At the SevenNet-0 (machine-learned potential) level, MgHfAu2 in Fm-3m shows an enthalpy of formation of -0.56 eV/atom.
At the PET-OMat-S (machine-learned potential) level, AuAgZr in I4mm shows an enthalpy of formation of -0.36 eV/atom.
At the HSE level, Zn₂NiRh in P4/mmm shows an enthalpy of formation of -0.44 eV/atom.
According to WC, ZnAuY₄ in P4/mmm has an enthalpy of formation of -0.37 eV/atom.
At the SevenNet-l3i5 (machine-learned potential) level, Cd₅SSe₃Te in R3m shows an enthalpy of formation of -0.44 eV/atom.
According to r²SCAN+rVV10, WSnS₂Te₂ in P3m1 has an enthalpy of formation of -0.23 eV/atom.
According to r²SCAN-L, AlZnAsSe in R3m has an enthalpy of formation of -0.70 eV/atom.
According to PET-OMAD-S (machine-learned potential), Ga₂Ti₆As in P6̄2m has an enthalpy of formation of -0.58 eV/atom.
At the HSE level, Cd₂Mg₂SeS₃ in Imm2 shows an enthalpy of formation of -1.07 eV/atom.
At the optB86b-vdW level, PbNa₂Cl₆ in P3̄m1 (remark: doubtful: it relaxed to a cell whose proportions differ from the given one's by over 8%) shows an enthalpy of formation of -1.25 eV/atom.
At the LAK level, GaTi₂O in R3m (remark: doubtful: it includes the strain energy of another functional's geometry) shows an enthalpy of formation of -1.53 eV/atom.
According to MS-PBEl, CuSr₂O₄ in I4/mmm has an enthalpy of formation of -1.77 eV/atom.
According to PET-OMat-S (machine-learned potential), TiSc₂Te₄ in Cmmm has an enthalpy of formation of -1.02 eV/atom.
At the mBEEF level, Be₃MgSe₄ in P6₃mc (remark: doubtful: it includes the strain energy of another functional's geometry) shows an enthalpy of formation of -0.97 eV/atom.
According to GGA-PBEsol, Al₂CuPSe₂ in I4̄m2 has an enthalpy of formation of -0.58 eV/atom.
At the GGA-PBEsol level, CuMnNi₂ in C2/c (remark: not the ground state) shows an enthalpy of formation of 0.06 eV/atom.